Simulation summary

At the r2SCAN level, As2CaMg2 (P-3m1, #164) shows a binding energy of a hydrogen-like donor of 49.1 meV, an orbital radius of a hydrogen-like donor of 9.8 Å and a static permittivity that screens a point charge of 13.9. At the r2SCAN level, tetragonal sodium tetrathiophosphate shows a binding energy of a hydrogen-like donor of 142.7 meV, an orbital radius of a hydrogen-like donor of 5.8 Å and a static permittivity that screens a point charge of 9.6.